Computed values

Crystal	Case	Theory	Density of states within about 0.4 eV of the Fermi energy [states/eV per atom]
AlB2-type zirconium diboride	neutral boron-site vacancy, calculated in a cell of 24 atoms	DFT (PBEsol)	0.266